{"formula": "GeB₄O₇", "sg": "P1̄", "xc": "r2SCAN", "total magnetic moment per atom [μB per atom]": 0.00}
{"formula": "Na₂BeSiSe₄", "sg": "I4̄2m", "xc": "r2SCAN", "V/N [Å³ per atom]": 21.5}